Computed values

tetragonal VBrF in I4_1md, no. 109 | r2SCAN+U | net spin moment 0.00 μB/atom
tetragonal VRuPd2 in P4/mmm, no. 123 | r2SCAN | net spin moment 0.00 μB/atom
monoclinic MgF2·4H2O in C2/m, no. 12 | r2SCAN+D3 | net spin moment 0.00 μB/atom
MgRhGe in P4/nmm | PBEsol | net spin moment 0.00 μB/atom
tetragonal BaBi2Te4 in I-42d, no. 122 | r2SCAN+rVV10 | net spin moment 0.00 μB/atom
trigonal GdNi5H3 in P31m, no. 157 | r2SCAN | net spin moment 0.00 μB/atom
rhombohedral Sc2Be2C2S in R-3m, no. 166 | r2SCAN | net spin moment 0.00 μB/atom
cubic KNbSn3 in Pm-3m, no. 221 | r2SCAN (remark: the magnetic order is undecided) | net spin moment 0.03 μB/atom
monoclinic Cs3ZnP2H in Cm, no. 8 | r2SCAN | net spin moment 0.00 μB/atom
orthorhombic lithium metagermanate (Li2GeO3) in Cmc2_1, no. 36 | LDA | net spin moment 0.00 μB/atom
hexagonal rhodium monotelluride (RhTe) in P6_3/mmc, no. 194 | r2SCAN+rVV10 | net spin moment 0.00 μB/atom
orthorhombic Th4SnI4 in Ibam, no. 72 | r2SCAN+rVV10 | net spin moment 0.05 μB/atom